First-principles data

With r2SCAN+U, we obtain for the (001) facet of CaFe3O5 (Cmcm) (O termination above Fe, from the bulk band edges) an electron affinity of 4.01 eV.